Computed values

When GaY₂ (Pnma, orthorhombic) is calculated with r²SCAN, the Y 4d orbital occupancy per atom is 1.9, the Y 4d-band center vs. EF (occupied states) is -1.35 eV, the Ga 4s orbital occupancy per atom is 1.2, the Ga 4s-band center vs. EF (occupied states) is -6.09 eV, the Ga 4p orbital occupancy per atom is 2.6 and the Ga 4p-band center vs. EF (occupied states) is -1.43 eV. We ran r²SCAN on Zn₂Ir (P4/mmm, tetragonal) and found that its lightness (L*) is 80, its a* coordinate in CIELAB color space is 1, its CIE b* is 17 and its chroma in the CIE L*a*b* colour space is 17. We ran r²SCAN on CrW₆V (Cmmm, orthorhombic) and found that its 450 nm reflectance is 55 %, its 550 nm reflectance is 56 %, its 633 nm reflectance is 58 % and its 650 nm reflectance is 58 %. When RhRuSrSb₂ (I-4m2, tetragonal) is calculated with r²SCAN, the EFG tensor eigenvalue Vzz for Sr is -2.72 ×10²¹ V/m², the electric field gradient asymmetry η at the strontium nucleus is 0.00, the Sr NQCC (absolute value) is 20.0 MHz, the highest Sr NQR frequency is 3.34 MHz, the EFG tensor eigenvalue Vzz for Ru is -2.97 ×10²¹ V/m² and the electric field gradient asymmetry η at the ruthenium nucleus is 0.00. We ran r²SCAN on Hf₂PuCa₃N₆ (C2/m, monoclinic) and found that its saturation magnetic polarisation Js is 0.28 T. When SnIn₄La₁₅ (P4/mmm, tetragonal) is calculated with r²SCAN, the formation energy is -0.42 eV atom⁻¹. We ran r²SCAN on RhSr₂F₇ (P2₁/c, monoclinic) and found that its mean Bader atomic volume of strontium is 16.2 Å^3, its mean Bader atomic volume of rhodium is 11.9 Å^3 and its mean Bader atomic volume of fluorine is 13.5 Å^3. When CaMnTiP₃O₁₂ (Cc, monoclinic) is calculated with r2SCAN+U, the hole effective mass at 5° from the normal to the bc plane is 1.4 mₑ, the hole effective mass at 5 degrees from the crystallographic c direction is 3.4 mₑ and the hole effective mass along the b axis is 3.5 mₑ.